Computed values

- amorphous ternary oxide containing indium and zinc in a mole ratio of 2 to 1, O atom (bonded to 2 In and 2 Zn; to 3 In and 2 Zn without the defect; 2.83 Å from the defect) at an O vacancy with one H 2.8 Å away (charge -1; as H on metal; the missing O was bonded to 3 In; the metals nearest to the vacant site are In at 1.4 Å, Zn at 2.0 Å, Zn at 2.4 Å, In at 2.5 Å and Zn at 3.2 Å): r2SCAN (remark: such values missed their lab check; a learned potential made the glass; the structure isn't a minimum in HSE06; it may ionize in a larger cell; metals trap two of the electrons, and in HSE06 such forms are almost never as stable as charge +1) ¹⁷O QCC (C_Q) 5.01 MHz, electric-field-gradient (EFG) asymmetry η 0.47
- amorphous InGaZnO₄, O atom (bonded to 3 In; 3.11 Å from the defect) (the higher in coupling of 2 such) at an O vacancy with one H 2.6 Å away (charge -1; as H on metal; the missing O was bonded to 1 In, 1 Ga and 1 Zn; the metals nearest to the vacant site are In at 1.5 Å, Ga at 1.6 Å, Ga at 2.6 Å, Ga at 3.5 Å and Ga at 3.6 Å): LAK on r²SCAN geometries (remark: such values missed their lab check; a learned potential made the glass; the structure isn't a minimum in HSE06; metals trap two of the electrons, and in HSE06 such forms are almost never as stable as charge +1) ¹⁷O QCC (C_Q) 4.66 MHz
- amorphous In-Ga oxide (In:Ga = 3:1), O atom (bonded to 3 In and 1 Ga; 3.54 Å from the defect) at interstitial H (charge +1; as a hydroxyl; nearest metals In at 2.4 Å, In at 2.6 Å, In at 2.6 Å, In at 2.8 Å and In at 2.9 Å): r2SCAN (remark: such values missed their lab check; a learned potential made the glass) ¹⁷O QCC (C_Q) -1.05 MHz, electric-field-gradient (EFG) asymmetry η 0.38
- amorphous ternary oxide containing gallium and zinc in a mole ratio of 2 to 1, O atom (bonded to 2 Ga and 1 Zn; 3.30 Å from the defect) at an O vacancy (charge 0; the missing O was bonded to 2 Ga and 2 Zn; nearest metals Zn at 2.1 Å, Ga at 2.2 Å, Ga at 2.2 Å, Zn at 2.3 Å and Ga at 3.5 Å): HSE06 on r²SCAN geometries (remark: such values missed their lab check; a learned potential made the glass) ¹⁷O QCC (C_Q) 4.77 MHz